CsPbInBr5Cl [P1], at 3 GPa | r2SCAN | CBM effective mass 0.68 m_e
Ba3CdO4 [No. 38] | PBEsol | ΔEf -2.19 eV per atom
RbKCu2C4 [P-4m2], at 2 GPa | rSCAN | atomic volume 21.1 Å³ per atom
V3Mo2 [No. 166], uniaxial strain ∥ [11-20]: +1.5% | r2SCAN | a-axis length 4.250 angstrom | lattice constant c 13.51 angstrom | mass per unit volume 8.053 g cm⁻³ | avg. NN distance rNN 2.585 angstrom | shortest V–X distance (X in the first shell) 2.579 angstrom | distance from vanadium to the furthest atom in its first coordination sphere 3.064 angstrom
Hf8TiFe11 [No. 87] | PBE | computed gap between occupied and unoccupied bands at the sampled k-points (may overestimate the band gap, reported as 0 below 0.1 eV) 0.00 eV
In4Bi [P-3m1] | PBEsol+D3(BJ) | ΔEf 0.02 eV per atom
Hf3V [No. 63] | MS1 | computed bandgap energy 0.00 eV
ordered Zr0.5Ti2.5O4 [No. 65] | PBEsol+DMFT | largest persistent d-electron local moment in the paramagnet 0.162 μB | maximum short-time (τ = 0) d-shell moment 1.438 μB | quasiparticle mass renormalisation 1.315
MgSnF6 [P-31c] | PBEsol | median optical transition energy 13.09 eV
CsBrF6 [No. 166] | r2SCAN (remark: doubtful) | hole effective mass mh* harmonically averaged over directions 5.755 m_e
ScCuV2O7 [C2] | PET-OMat-S+D3(BJ) (machine-learned potential) | B0 96 GPa
Hg2SiSe4 [No. 121], fixed Hg2SiS4 cell | DD-RSH-CAM | computed bandgap energy 1.97 eV
ordered Si1.5Ge0.5C [No. 21], pressurized to 3 GPa | PBEsol | D(E) averaged from about 0.4 eV below to about 0.4 eV above EF 0.125 states/eV per atom
Sb4TeSe3Cl4 [No. 156], -2.4% biaxial strain parallel to (0001), zero out-of-plane strain | LDA | hole effective mass mh* harmonically averaged over directions 0.343 m_e | energy relative to the unstrained structure 9.335 meV/atom | direction-averaged in-plane stress σip (positive for tension) -2.365 GPa
Pd4NiAuIn6 [No. 139] | HSEsol | D(E) averaged from about 0.4 eV below to about 0.4 eV above EF 0.224 states/eV per atom
TiTlBr6 [No. 148] | HSE06 (remark: doubtful: it includes the strain energy of another functional's geometry) | ΔEf -1.02 eV per atom
MnFe3Ga4 [No. 123] | PET-OMat-S (machine-learned potential) | ΔEf -0.05 eV per atom
MoPt2Se6 [No. 12] | rev-vdW-DF2 | ΔEf -0.27 eV per atom
TiTe5 [No. 65] | AM05 (remark: doubtful) | D(E) averaged from about 0.2 eV below to about 0.2 eV above EF 0.748 states/eV per atom
AgCu [No. 11], uniaxial strain ∥ [001]: +1.5% | r2SCAN | a-axis length 6.789 angstrom | lattice constant b 2.780 angstrom | lattice constant c 7.037 angstrom | mass per unit volume 9.803 g cm⁻³ | avg. NN distance rNN 2.592 angstrom | shortest Cu–X distance (X in the first shell) 2.493 angstrom [expt.: unstrained AgCu (amorphous): density 9.75 g/cm³ (metallic glass)]
RbAuTeSe2 [No. 15] | PBEsol (remark: doubtful) | static dielectric constant ε0 15.7
HfS2 [No. 29] | TASK | hole effective mass mh* harmonically averaged over directions 0.412 m_e
Na2AgBiS4 [No. 3] | GAM (remark: doubtful: it includes the strain energy of another functional's geometry) | ΔEf -0.32 eV per atom
PuGa3 [No. 221] | PBEsol+SOC | D(E) averaged from about 0.4 eV below to about 0.4 eV above EF 1.083 states/eV per atom | largest single-site spin moment (m_max) 4.690 μB | maximum on-site orbital magnetic moment (absolute value) 1.935 μB
ZrTaSe2Te2 [No. 164], pressurized to 1.5 GPa | rVV10 | D(E) averaged from about 0.2 eV below to about 0.2 eV above EF 0.507 states/eV per atom
Lu3Cu3SeS5 [P31m], +4.5% shear strain between [1-100] and [11-20] | PBEsol (remark: doubtful) | CBM effective mass 0.60 m_e
HfTiRhAg3 [P4mm] | r2SCAN (remark: doubtful: two programs disagree under PBEsol) | lattice constant c 8.813 angstrom
ordered Rb0.5K0.5AgCl3 [No. 2], pressurized to 4 GPa | r2SCAN | distance from potassium to the furthest atom in its first coordination sphere 3.507 angstrom | ΔV/V -16.43 %
FeCo4Ni8 [C2/m], at 2 GPa | PBEsol+DMFT | largest persistent d-electron local moment in the paramagnet 2.178 μB | maximum short-time (τ = 0) d-shell moment 2.548 μB
RuCu3Al6 [No. 156] | AM05 | atomic volume 14.8 Å³ per atom
CaNi2Ga [No. 194] | r2SCAN | atomic volume 17.8 Å³ per atom
Cs2TiF2I4 [No. 12], fixed Cs2TiF2Br4 cell | HSEsol | absorption edge at α = 10 μm⁻¹ 1.697 eV | reflectance (589 nm) 15.54 % | n(589 nm) 2.162 | imaginary refractive index (589 nm) 0.491 | n(193 nm) 2.125 | imaginary refractive index (193 nm) 0.292